Calculations on a (10-11) slab of CoSb2O6 [P-31m] (9.4 Å film) with r2SCAN meta-GGA (remark: not the ground state) yield an average nearest-neighbour interatomic distance of 1.969 angstrom, a film thickness measured between the outermost atomic centers of 8.765 angstrom and a shortest interatomic distance of 1.903 angstrom.
With DFT (PBEsol), we obtain for a (110) slab of Ir5Cr [Amm2] (6.9 Å film) an average nearest-neighbour interatomic distance of 2.545 angstrom, a film thickness measured between the outermost atomic centers of 5.434 angstrom and a shortest interatomic distance of 2.462 angstrom.
Calculations on a freestanding sheet of Y2O2BrI [P4mm] (2 layers) with HSE06+D3 yield an average nearest-neighbour interatomic distance of 2.571 angstrom, a geometric thickness (center to center of the outermost atoms) of 14.85 angstrom and an average spacing between neighboring layers of 9.061 angstrom.
Calculations on a (11-20) slab of Zn2SrP2 [P-3m1] (4.0 Å film) with HSE06 hybrid DFT yield an average nearest-neighbour interatomic distance of 2.481 angstrom, a film thickness measured between the outermost atomic centers of 2.118 angstrom and a shortest interatomic distance of 2.348 angstrom.
Calculations on a freestanding sheet of Ge2SnF8 [C2/m] (3 layers) with r²SCAN+rVV10 yield an average nearest-neighbour interatomic distance of 1.929 angstrom, a geometric thickness (center to center of the outermost atoms) of 12.70 angstrom and an average spacing between neighboring layers of 4.978 angstrom.
Calculations on the (100) surface of TaIrZn2 [I-4m2] (10.4 Å film) with r2SCAN meta-GGA yield an average nearest-neighbour interatomic distance of 2.604 angstrom, a film thickness measured between the outermost atomic centers of 8.768 angstrom and a shortest interatomic distance of 2.533 angstrom.
With DFT (PBEsol), we obtain for a (100)-cut slab of Al5Pd2Zr (about 10 Å thick (on the ordered crystal's own axes), with In for the outermost Al) an average nearest-neighbour interatomic distance of 2.614 angstrom, a geometric thickness (center to center of the outermost atoms) of 9.198 angstrom and a nearest-neighbour separation between a substitutional atom and the host film of 2.642 angstrom.
With r2SCAN meta-GGA, we obtain for a (010) slab of Al4RhIr [C2/m] (3.6 Å film) an average nearest-neighbour interatomic distance of 2.500 angstrom, a film thickness measured between the outermost atomic centers of 2.238 angstrom and a shortest interatomic distance of 2.492 angstrom.
Calculations on the (100) surface of GdCuO3 [Pnma] (9.4 Å film) with DFT (PBEsol) yield an average nearest-neighbour interatomic distance of 1.924 angstrom, a film thickness measured between the outermost atomic centers of 7.952 angstrom and a shortest interatomic distance of 1.814 angstrom.
Calculations on a (100) slab of Au3Yb [Pmmn] (7.4 Å film) with r2SCAN meta-GGA (remark: doubtful) yield an average nearest-neighbour interatomic distance of 2.934 angstrom, a film thickness measured between the outermost atomic centers of 5.011 angstrom and a shortest interatomic distance of 2.866 angstrom.
With r2SCAN meta-GGA, we obtain for a (010) slab of Pd5Te [C2/m] (7.9 Å film) an average nearest-neighbour interatomic distance of 2.587 angstrom, a film thickness measured between the outermost atomic centers of 7.252 angstrom and a shortest interatomic distance of 2.523 angstrom.
Calculations on a (110) slab of InFrO2 [I-42d] (11.2 Å film) with HSE06 hybrid DFT yield an average nearest-neighbour interatomic distance of 2.257 angstrom, a film thickness measured between the outermost atomic centers of 10.16 angstrom and a shortest interatomic distance of 1.932 angstrom.
With HSE06 hybrid DFT, we obtain for a (101) slab of Be2BaN2 [I4/mcm] (9.3 Å film) an average nearest-neighbour interatomic distance of 1.803 angstrom, a film thickness measured between the outermost atomic centers of 7.346 angstrom and a shortest interatomic distance of 1.488 angstrom.
Calculations on a (10-10) slab of Pd5Mo [P-62m] (4.1 Å film) with r2SCAN meta-GGA yield an average nearest-neighbour interatomic distance of 2.726 angstrom, a film thickness measured between the outermost atomic centers of 2.743 angstrom and a shortest interatomic distance of 2.718 angstrom.
Calculations on a (001) slab of NiTbMg [Cmcm] (3.9 Å film) with DFT (PBEsol) yield an average nearest-neighbour interatomic distance of 2.508 angstrom, a film thickness measured between the outermost atomic centers of 2.080 angstrom and a shortest interatomic distance of 2.388 angstrom.
Calculations on a (010) slab of Al2Sr3Si2 [Immm] (11.9 Å film) with r2SCAN meta-GGA yield an average nearest-neighbour interatomic distance of 2.836 angstrom, a film thickness measured between the outermost atomic centers of 10.09 angstrom and a shortest interatomic distance of 2.475 angstrom.
Calculations on the (110) surface of Pd3Se [Cmcm] (4.5 Å film) with r2SCAN meta-GGA yield an average nearest-neighbour interatomic distance of 2.419 angstrom, a film thickness measured between the outermost atomic centers of 3.974 angstrom and a shortest interatomic distance of 2.410 angstrom.
With r2SCAN meta-GGA, we obtain for a (110) slab of AlIr2Mo [P4/mmm] (6.0 Å film) an average nearest-neighbour interatomic distance of 2.564 angstrom, a film thickness measured between the outermost atomic centers of 4.531 angstrom and a shortest interatomic distance of 2.494 angstrom.
Calculations on the (010) surface of Zr4BTe4 [C2/m] (3.7 Å film) with DFT (PBEsol) yield an average nearest-neighbour interatomic distance of 2.537 angstrom, a film thickness measured between the outermost atomic centers of 3.774 angstrom and a shortest interatomic distance of 2.254 angstrom.
Calculations on the (001) surface of NbRh8 [I4/mmm] (7.6 Å film) with r2SCAN meta-GGA yield an average nearest-neighbour interatomic distance of 2.612 angstrom, a film thickness measured between the outermost atomic centers of 5.617 angstrom and a shortest interatomic distance of 2.581 angstrom.
With r2SCAN meta-GGA, we obtain for a (010) slab of AlInAu3 [P2_1/m] (6.4 Å film) an average nearest-neighbour interatomic distance of 2.655 angstrom, a film thickness measured between the outermost atomic centers of 4.782 angstrom and a shortest interatomic distance of 2.577 angstrom.
With DFT (PBEsol), we obtain for a (010) slab of Rh3Mn2Si [Cmmm] (12.6 Å film) an average nearest-neighbour interatomic distance of 2.501 angstrom, a film thickness measured between the outermost atomic centers of 10.73 angstrom and a shortest interatomic distance of 2.437 angstrom.
With DFT (PBEsol), we obtain for a (001)-cut slab of NiWSi (about 10 Å thick (on the ordered crystal's own axes), with Ti for the outermost W) an average nearest-neighbour interatomic distance of 2.356 angstrom, a geometric thickness (center to center of the outermost atoms) of 9.080 angstrom and a nearest-neighbour separation between a substitutional atom and the host film of 2.490 angstrom.
With r2SCAN meta-GGA, we obtain for a (001) slab of Pd2Ta [I4/mmm] (16.7 Å film) an average nearest-neighbour interatomic distance of 2.734 angstrom, a film thickness measured between the outermost atomic centers of 15.30 angstrom and a shortest interatomic distance of 2.729 angstrom.
With r2SCAN meta-GGA, we obtain for a (010) slab of Sc2Fe2CSn2 [C2/m] (5.1 Å film) an average nearest-neighbour interatomic distance of 2.155 angstrom, a film thickness measured between the outermost atomic centers of 3.605 angstrom and a shortest interatomic distance of 1.776 angstrom.
With r2SCAN meta-GGA, we obtain for a (10-10) slab of wurtzite BP (16.5 Å film) an average nearest-neighbour interatomic distance of 1.929 angstrom, a film thickness measured between the outermost atomic centers of 14.75 angstrom and a shortest interatomic distance of 1.823 angstrom.
With DFT (PBEsol), we obtain for a (0001)-cut slab of Co3V (about 14 Å thick, with Ni for the outermost Co) an average nearest-neighbour interatomic distance of 2.392 angstrom, a geometric thickness (center to center of the outermost atoms) of 11.93 angstrom and a nearest-neighbour separation between a substitutional atom and the host film of 2.445 angstrom.
With r²SCAN+rVV10, we obtain for a freestanding sheet of CoCl3 [P-31m] (2 layers) an average nearest-neighbour interatomic distance of 2.238 angstrom, a geometric thickness (center to center of the outermost atoms) of 8.301 angstrom and an average spacing between neighboring layers of 5.770 angstrom.
Calculations on a (11-20) slab of InZnAuBa [R3m] (4.5 Å film) with r2SCAN meta-GGA yield an average nearest-neighbour interatomic distance of 2.887 angstrom, a film thickness measured between the outermost atomic centers of 2.735 angstrom and a shortest interatomic distance of 2.573 angstrom.
With HSE06 hybrid DFT, we obtain for the (010) surface of Na4TlI5 [Immm] (6.6 Å film) an average nearest-neighbour interatomic distance of 3.174 angstrom, a film thickness measured between the outermost atomic centers of 4.312 angstrom and a shortest interatomic distance of 3.117 angstrom.
With r2SCAN meta-GGA, we obtain for a (11-20) slab of Pd2PtTe3Se3 [P3m1] (5.9 Å film) an average nearest-neighbour interatomic distance of 2.530 angstrom, a film thickness measured between the outermost atomic centers of 3.710 angstrom and a shortest interatomic distance of 2.426 angstrom.
Calculations on a (110) slab of Pd3Ti5 [P4/mmm] (8.2 Å film) with r2SCAN meta-GGA yield an average nearest-neighbour interatomic distance of 2.658 angstrom, a film thickness measured between the outermost atomic centers of 6.296 angstrom and a shortest interatomic distance of 2.624 angstrom.